DFT results

HSE06 run on cubic diamond (carbon), B_C–N_C pair, charge -1, spin 1/2, about Cs symmetry, nucleus: C with 4 C at 1.48 to 1.55 Å, 1.48 Å from the atom with the most spin finished: carbon-13 contact hyperfine coupling = -21.4 MHz, axial component b of the carbon-13 hyperfine tensor (A∥ = a + 2b) = 0.85 MHz, atomic spin population (Voronoi partitioning) = -0.003 electrons, PAW-sphere s spin population of the atom = -0.003 electrons, p-orbital spin population in the atom's PAW sphere = -0.016 electrons
PBEsol on HSE06 geometries run on 4H-silicon carbide, Cl_C–Ti_Si pair, 4H polytype, charge -1, spin 1, on the quasi-cubic site of C and the quasi-cubic site of Si, about Cs symmetry, nucleus: C with 3 Si at 1.81 to 1.82 Å and 1 Ti at 2.05 Å, 2.05 Å from the atom with the most spin, mean of 3 alike finished: carbon-13 contact hyperfine coupling = -4.70 MHz, axial component b of the carbon-13 hyperfine tensor (A∥ = a + 2b) = 1.56 MHz, atomic spin population (Voronoi partitioning) = 0.041 electrons
PBEsol on HSE06 geometries run on BN in F-43m, C on B's site next to interstitial H, charge -1, spin 1/2, about Cs symmetry, nucleus: C with 1 H at 1.03 Å and 2 N at 1.44 Å, part of the defect and with the most spin (remark: this charge is never the stable one) finished: carbon-13 contact hyperfine coupling = 461 MHz, axial component b of the carbon-13 hyperfine tensor (A∥ = a + 2b) = 31.6 MHz, atomic spin population (Voronoi partitioning) = 0.340 electrons
PBEsol on HSE06 geometries run on diamond cubic silicon in Fd-3m, C_Si–Te_Si pair, charge +1, spin 1/2, about C3v symmetry, nucleus: C with 3 Si at 1.92 Å, part of the defect and with the most spin (remark: sensitive to the k-mesh; rough, as it's sensitive to the k-mesh) finished: carbon-13 contact hyperfine coupling = 29.1 MHz, axial component b of the carbon-13 hyperfine tensor (A∥ = a + 2b) = 22.6 MHz
HSE06 run on Si2N2O in Cmc21, C on N's site next to C on N's site, charge 0, spin 1, about C1 symmetry, nucleus: C with 3 Si at 1.80 to 1.81 Å, part of the defect, 2.88 Å from the atom with the most spin finished: carbon-13 contact hyperfine coupling = 31.1 MHz, axial component b of the carbon-13 hyperfine tensor (A∥ = a + 2b) = 33.6 MHz, atomic spin population (Voronoi partitioning) = 0.797 electrons, PAW-sphere s spin population of the atom = 0.022 electrons, p-orbital spin population in the atom's PAW sphere = 0.374 electrons